{"compound": "ordered Nb2W2.5Mo0.5", "space_group": "P4/mmm", "method": "SevenNet-l3i5 (machine-learned potential)", "E_f [eV atom⁻¹]": -0.10}
{"compound": "KMo3Te3", "space_group": "P6_3/m", "method": "PET-OMat-S (machine-learned potential)", "C44 [GPa]": 12.73, "polycrystalline Poisson's ratio ν (Hill average)": 0.236, "v_L (polycrystal) [km s⁻¹]": 2.790, "polycrystalline transverse sound velocity [km s⁻¹]": 1.639, "Debye characteristic temperature from elastic data [K]": 178.2}